Task: estimate the r2SCAN meta-GGA result for Sc₂SiS (space group Cmcm).
Answer: high-energy cut-off of the phonon spectrum 48 meV

Task: estimate the r2SCAN+rVV10 result for BaCaMgP₂ (space group Cmc2₁).
Answer: theoretical band-gap energy 1.04 eV

Q: What does r2SCAN+rVV10 and r2SCAN give for PaOBr₃ (protactinium(V) oxybromide) (space group C2/m)?
A: The mean LO phonon frequency ω_LO is 37 meV.

Task: estimate the r2SCAN meta-GGA result for Sc₂Te (space group Pnma) (T/K = 600).
Answer: frequency at 50% cumulative lattice thermal conductivity 44 1/cm and frequency at 90% cumulative lattice thermal conductivity 97 1/cm

Task: estimate the r2SCAN meta-GGA result for ScSnTaO₆ (space group P4₂nm).
Answer: stiffness coefficient c11 269 GPa, stiffness coefficient c12 183 GPa, stiffness coefficient c13 146 GPa, stiffness coefficient c33 442 GPa, stiffness coefficient c44 99.6 GPa and stiffness coefficient c66 207 GPa

Task: estimate the r2SCAN+SOC result for Li2ZnSn (space group Fm-3m) (remark: The undoped crystal's own electrons and holes change the coefficient by 10 μV/K or more up to 10²¹ per cm³ at 300 K, up to 10²¹ at 600 K and up to 10²¹ at 900 K, and the second set's often at heavier doping and lower temperature too. Those values hang on the overlap, and on giving electrons and holes the same relaxation time. r2SCAN can close a real gap. HSE06 gives these bands no gap).
Answer: intrinsic conductivity normalised by the relaxation time τ at 300 K 960 ×10¹⁸ per Ω m s, intrinsic conductivity normalised by the relaxation time τ at 600 K 970 ×10¹⁸ per Ω m s and intrinsic conductivity normalised by the relaxation time τ at 900 K 970 ×10¹⁸ per Ω m s

Q: What does r2SCAN meta-GGA give for Zn₄O₃S (space group I4̄2m)?
A: The rms vibrational amplitude of zinc in the c direction at 298 K is 0.098 Å, the root mean square atomic displacement (Zn, ⊥ c, 298 K) is 0.092 Å, the rms vibrational amplitude of oxygen in the c direction at 298 K is 0.091 Å, the root mean square atomic displacement (O, ⊥ c, 298 K) is 0.085 Å, the rms vibrational amplitude of sulfur in the c direction at 298 K is 0.096 Å and the root mean square atomic displacement (S, ⊥ c, 298 K) is 0.087 Å.

Task: estimate the r2SCAN+SOC result for electrons in Ba2Sr3CaMg2Si4O16 (space group Pm).
Answer: thermoelectric power at 300 K and a carrier density of 1e+18 cm⁻³ -386 μV K⁻¹, thermoelectric power at 300 K and a carrier density of 1e+19 cm⁻³ -197 μV K⁻¹ and thermoelectric power at 300 K and a carrier density of 1e+20 cm⁻³ -62 μV K⁻¹